First-principles data

## ordered Sc₄Pt₂CuZn₀.₅Cd₀.₅ (space group P2/m, monoclinic), (001)-plane biaxial strain: -0.8%
HSE06 hybrid DFT results
electronic DOS in a window of about ±0.4 eV centered on the Fermi energy: 0.462 states/eV per atom
strain energy: 1.420 meV per atom
mean in-plane stress σ_∥ (positive = tensile): -1.623 GPa

## NbTaCa₄O₉ (space group P3c1, trigonal)
MACE-MPA-0 (machine-learned potential) results
cell volume per atom: 13.9 Å3/atom